DFT results

At the r²SCAN level, a Ga atom (neighbours O at 1.89, 1.93, 2.04 and 2.17 Å; H at 1.97 Å; nearest metal Ga at 2.72 Å; 1.76 Å from the defect) with the most spin in its sphere at an O vacancy holding one H (charge 0; as H on metal; the missing O was bonded to 2 Ga and 1 Zn; nearest metals Ga at 1.8 Å, Zn at 2.0 Å, Ga at 2.2 Å, Ga at 2.6 Å and Ga at 2.8 Å) in amorphous Ga-Zn oxide (Ga:Zn = 5:1) (remark: a learned potential made the glass; this form is never the stable one in HSE06) shows a s-like net spin within the atom's PAW radius of 0.100 electrons, a np↑ − np↓ within the atomic PAW sphere of 0.060 electrons and a d-orbital spin population in the atom's PAW sphere of 0.009 electrons. According to r²SCAN, a free-standing (110) slab, 0.67 nm thick, of elemental rhodium (Fm-3m, no. 225) (5 layers of atoms, upper face decorated with ordered nitrogen adatoms at an areal density of 9.8 nm⁻²) (remark: not checked against measurements; magnetic here, unlike the bulk, perhaps spuriously) has an adsorption energy per N atom relative to ½ N2 (negative = bound, no ZPE) of -0.05 eV. At the r²SCAN level, Ni in an interstitial position (Ni_{i}) in c-diindium trioxide shows a minimum Ni–O interatomic distance in charge state +4 of 1.93 Å, a minimum Ni–O interatomic distance in charge state +3 of 1.93 Å and a minimum Ni–O interatomic distance in charge state +2 of 2.08 Å. According to transition-state theory on optB88-vdW//r²SCAN+rVV10, the reaction [C2H3O2]* + Ru(tmm)(CO)3 → [C2H3O2]Ru(tmm)(CO)2* + CO (Ru(tmm)(CO)3 = tricarbonyl(trimethylenemethane)ruthenium) at a full inhibitor layer of acetic acid (bound by AcOH → C2H3O2* + ½ H2; 7.4 per nm²), less one molecule per cell, on clean W(110) surface (1.48 nm² supercell, gas pressure 10 Pa) (remark: not checked against measurements; a lower path may exist; an unconfirmed saddle; with estimated vibrations) has a log10 of the net rate per site in s⁻¹ at 150 °C, ignoring competing reactions of -23.6, a log10 of the net rate per site in s⁻¹ at 250 °C, ignoring competing reactions of -19.7 and a log10 of the net rate per site in s⁻¹ at 350 °C, ignoring competing reactions of -17.1. At the PBEsol ΔSCF on r²SCAN geometries level, a substitutional Zn atom next to Cu in an interstitial position (Zn_{Si}–Cu_{i}) in diamond cubic elemental silicon (Fd-3m, no. 227) (charge -1, atom: Si with 3 Si at 2.34 to 2.36 Å, 1 Zn at 2.43 Å and 1 Cu at 2.57 Å, 2.4 Å from the defect) (remark: such values missed their lab check; one k-point can split like atoms by about 0.3 eV; the frozen core may make Si's shifts 10 to 20% too large; less sure, as charge may have moved towards the hole) shows a Si 2p binding energy shift with respect to the pristine bulk of -0.67 eV. At the r²SCAN level, a Zn atom (with a share of the trapped electrons; neighbours O at 1.97, 2.17 and 2.19 Å; nearest metal Zn at 2.43 Å; 3.58 Å from the defect) at interstitial H (charge -1; as a hydroxyl; nearest metals Zn at 2.6 Å, In at 2.8 Å, Ga at 2.9 Å, Ga at 2.9 Å and In at 3.1 Å) in low-density a-InGaZnO4 model with ρ = 5.53 g·cm⁻³ (remark: a learned potential made the glass; it may ionize in a larger cell; metals trap two of the electrons, and in HSE06 such forms are almost never as stable as charge +1) shows a sphere-projected s population difference for the same atom (defective minus defect-free) of 0.11. At the r²SCAN+rVV10 level, the etch step (*N)2(*NH)Si(OH) + HF(g) → (*N)2SiF(OH)···*NH2 (HF adding across the Si-N back bond (to *NH)) on β-Si3N4(0001) surface with 6.0 NH2 groups and 6.0 NH groups per nm² (supercell cross-section 1.50 nm²) (remark: charges from the smooth valence density) shows a total Bader charge of the gas-derived atoms in the adsorbed product state of -0.37 e. According to PBEsol ΔSCF on r²SCAN+rVV10 geometries, an F atom (bonded to Mo, and to Al of the surface) of intact adsorbed MoF6 on amorphous Al2O3 with 7.2 F per nm² (coverage 0.90 per nm²) (remark: its lab check passed, but had no case like this; one small patch, and a learned potential made the glass; the surface is metastable, as it has a lower form; at best metastable, as a reacted form is lower; less sure, as electrons probably drifted into a level that the hole pulls down) has a binding energy Eb of the fluorine 1s level with respect to the vacuum level of the surface without adsorbates (calibrated to one measured line) of 693.65 eV. According to optB88-vdW//rev-vdW-DF2, the reaction BHOC(CF3)(CHC(CF3)(O))* → hfac* + BH* on Cu(111) (hfac: hexafluoroacetylacetonate) (remark: not checked against measurements) has a reaction energy with each species adsorbed separately of 0.78 eV. At the r²SCAN+rVV10 level, Be-doped zincblende AlN (12.5% cation substitution) with charge-compensating vacancies on 4.17% of the N sites (stress-free, Al42Be6N46 SQS supercell, one configuration) (remark: the same calculation in HSE06 missed its lab check) shows a calculated energy band gap (counting any defect levels) of 2.17 eV. At the r²SCAN+rVV10 level, the reaction [C2H5O]* + MoO2Cl2 → Cl* + [C2H5O]MoO2Cl at a full inhibitor layer of ethanol (bound by EtOH → C2H5O* + ½ H2; 5.4 per nm²) on bare Co(0001) (1.47 nm² cell) shows a r‡(Mo–O) for the reacting atoms of 2.82 Å, a r‡(Mo–Cl) for the reacting atoms of 2.43 Å and a r‡(Cl–Co) for the reacting atoms of 3.47 Å. At the HSE06 on r²SCAN geometries level, a Ga atom (bonded to 5 O; 3.65 Å from the defect) at an O vacancy holding one H (charge -1; as H on metal; the missing O was bonded to 1 In and 2 Ga; nearest metals Ga at 1.5 Å, In at 1.6 Å, Ga at 2.3 Å, Ga at 3.3 Å and Zn at 3.6 Å) in amorphous InGaZnO_x (In/Ga/Zn molar ratio 1/4/1) (remark: such values missed their lab check; a learned potential made the glass; metals trap two of the electrons, and in HSE06 such forms are almost never as stable as charge +1) shows a C_Q(⁷¹Ga) of 24.4 MHz. At the CCSD(T)//ωB97X-D3(BJ) level, the gas-phase dissociative ionization e⁻ + TiMe2 → TiMe⁺ + CH3 + 2 e⁻ (remark: not checked against measurements) shows a thermochemical threshold Eth(0 K) of 9.19 eV. At the r²SCAN on r²SCAN+rVV10 geometries level, Ca in place of Al at the 180° domain wall on (10-10) in wurtzite AlN (the zigzag inversion boundary IDB*, charge -1, one defect per 185 Å² of wall, wall moving held flat) (remark: not checked against measurements; uncorrected for its images' field, which can attract the wall) shows an activation energy of the single wall step that crosses the defect, taken in the easier direction of 5.870 eV, a barrier to the wall stepping through the defect in the less favourable direction of 6.186 eV, a highest overall energy barrier for domain-wall motion past the defect in the easier direction of 6.153 eV and an overall DW propagation barrier across the defect site (harder direction) of 6.186 eV. At the r²SCAN+rVV10 level, the reaction AcOH → C2H3O2* + H* (by C-H scission; AcOH = acetic acid) on clean C54-TiSi2(001) (simulation cell cross-section 1.57 nm²) (remark: not checked against measurements; other bonds change too; the slab has a lower form) shows an energy change of reaction from isolated reactants to adsorbed products of -0.92 eV. According to HSE06 on r²SCAN geometries, an O vacancy (charge +1; the missing O was bonded to 1 In and 2 Ga; nearest metals Ga at 1.7 Å, Ga at 2.2 Å, In at 2.2 Å, In at 3.2 Å and Ga at 3.2 Å) in amorphous ternary oxide containing indium and gallium in a mole ratio of 3 to 1 (remark: not checked against measurements; a learned potential made the glass; this form is never the stable one in HSE06) has a square root of the second central moment of the full EPR spectrum due to In, Ga and H hyperfine interactions of 77.3 mT, a square root of the second central moment of the full EPR spectrum due to In, Ga and H hyperfine interactions without the nucleus contributing most of 40.1 mT and an effective fraction of the ~180-atom cell over which the spin is delocalised (participation ratio) of 0.040.